Compound; System; Functional; Remark; Relative energy (wurtzite phase = 0) [meV per formula unit]
layered hexagonal (held flat) GaN with Be on 4.17% of the cation sites and O on 4.17% of the anion sites; stress-free, one quasi-random Ga46Be2N46O2 cell; DFT (PBEsol); not checked against measurements; 443.5